## HfO2:Si (6.25 cat%) in the monoclinic P21/c phase, clamped to the polar phase's (001) plane at -1% biaxial strain, in its own lowest orientation, one quasi-random Hf30Si2O64 cell
r²SCAN+rVV10 results
remark: the monoclinic phase is strongly distorted
effective coordination number of silicon: 4.7
mean interatomic distance from Si to its bonded neighbors: 1.739 Å
effective coordination number of hafnium: 6.5
mean interatomic distance from Hf to its bonded neighbors: 2.113 Å
effective coordination number of oxygen: 3.1
mean interatomic distance from O to its bonded neighbors: 2.071 Å

## antipolar orthorhombic (Pbca) HfO2 with Si on 3.12% of the cation sites and uncompensated vacancies on 1.56% of the O sites, stress-free, one quasi-random Hf31SiO63 cell
r²SCAN+rVV10 results
effective coordination number of silicon: 2.9
mean interatomic distance from Si to its bonded neighbors: 1.777 Å
effective coordination number of hafnium: 6.8
mean interatomic distance from Hf to its bonded neighbors: 2.130 Å
effective coordination number of oxygen: 3.4
mean interatomic distance from O to its bonded neighbors: 2.118 Å